First-principles data

r²SCAN gives Ti4NiPd (P4/mmm) a shear modulus of 61.9 GPa, a tensile modulus of 164 GPa, a Poisson ratio of 0.32, a theoretical density of 6.50 g/cm3, a bulk modulus of 151 GPa and a universal elastic anisotropy index of 0.87.
r²SCAN predicts that BaMg2AgGe (I4mm) has a shear modulus of 26.2 GPa, a tensile modulus of 65.9 GPa, a Poisson ratio of 0.26, a theoretical density of 4.76 g/cm3, a bulk modulus of 45.0 GPa and a universal elastic anisotropy index of 0.28.
r²SCAN gives Ba2LaF6 (Immm) a shear modulus of 28.4 GPa, a tensile modulus of 74.8 GPa, a Poisson ratio of 0.32, a theoretical density of 5.19 g/cm3, a bulk modulus of 68.2 GPa and a universal elastic anisotropy index of 0.34.
r²SCAN+rVV10 gives C14H18BrNOS (P21) a shear modulus of 4.9 GPa, a tensile modulus of 12.7 GPa, a Poisson ratio of 0.31, a theoretical density of 1.53 g/cm3, a bulk modulus of 10.6 GPa and a universal elastic anisotropy index of 1.1.